AlHf4C3 (No. 194), (10-10) slab by r²SCAN → surface energy σ 2.14 J m⁻²
hcp yttrium (No. 194), (10-10) slab by r²SCAN → surface energy σ 1.09 J m⁻²
V2MnO5 (No. 63), (100) slab by r2SCAN+U → surface energy σ 0.89 J m⁻²
neodymium chromite (NdCrO3) (No. 62), (100) slab by r²SCAN → surface energy σ 1.68 J m⁻²
Al8Pt6Mg (No. 148), (11-23) slab by r²SCAN → surface energy σ 1.31 J m⁻²
silver metaborate (AgBO2) (No. 9), (010) slab by r²SCAN → surface energy σ 0.55 J m⁻²
RuIn32As7P24 (P1), (1-10) surface by r²SCAN → surface energy σ 0.63 J m⁻²
AlY3O6 (No. 36), (110) slab by r²SCAN → surface energy σ 1.14 J m⁻²
Sc5HfN5 (C2/m), (201) surface by r²SCAN → surface energy σ 1.76 J m⁻²
Sn2Ni2NbSc (No. 160), (0001) slab, ISPIN = 1 by r2SCAN+rVV10 (remark: may be polar) → surface energy σ 1.85 J m⁻²
Cu2MgO4 (I41/a), (110) surface by r²SCAN (remark: may be polar) → surface energy σ 1.53 J m⁻²
GaAg2TlTe4 (No. 82), (101) slab by r2SCAN+rVV10 (remark: may be polar) → surface energy σ 0.45 J m⁻²
lithium nickel vanadate (LiNiVO4) (No. 95), (111) slab by r²SCAN (remark: may be polar) → surface energy σ 1.23 J m⁻²
Fe4MgY (No. 216), (100) slab by r²SCAN → surface energy σ 1.63 J m⁻²
InEu3N (No. 221), (110) slab by r²SCAN → surface energy σ 0.81 J m⁻²
YRuO3 (Pnma), (121) surface by r²SCAN → surface energy σ 1.59 J m⁻²
Zn2MgS3 (No. 36), (100) slab by r²SCAN → surface energy σ 0.49 J m⁻²
α-sodium disilicate, (100) slab by r²SCAN → surface energy σ 0.39 J m⁻²
Y3BCl3 (No. 214), (110) slab by r²SCAN → surface energy σ 0.62 J m⁻²
AlHf4N2 (No. 63), (001) slab by r²SCAN → surface energy σ 2.05 J m⁻²
Ta3Ru5B2 (P4/mbm), (110) surface by r²SCAN → surface energy σ 3.10 J m⁻²
InSb2Se (P4/mmm), (100) surface by r2SCAN+rVV10 → surface energy σ 0.45 J m⁻²
Cd4MgTe5 (No. 82), (310) slab by r2SCAN+rVV10 → surface energy σ 0.49 J m⁻²
AgAl5O8 (F-43m), (100) surface by r2SCAN+rVV10 (remark: may be polar) → surface energy σ 1.13 J m⁻²
Al2GaPd5 (No. 139), (114) slab by r²SCAN → surface energy σ 1.33 J m⁻²
Hf3Ge (P42/n), (210) surface by r2SCAN+rVV10 → surface energy σ 2.27 J m⁻²
GeTe3 (No. 1), (021) slab by r2SCAN+rVV10 → surface energy σ 0.32 J m⁻²
Zr6Cu7Zn16 (Fm-3m), (100) surface by r²SCAN → surface energy σ 1.68 J m⁻²
ScHf3N4 (Cmmm), (021) surface by r²SCAN → surface energy σ 1.66 J m⁻²
hexagonal tantalum disilicide, (21-30) slab by r²SCAN → surface energy σ 2.36 J m⁻²
ZnFe8 (No. 139), (301) slab by r²SCAN → surface energy σ 2.32 J m⁻²
CaBi2Te4 (R-3m), (0001) surface by r²SCAN → surface energy σ 0.04 J m⁻²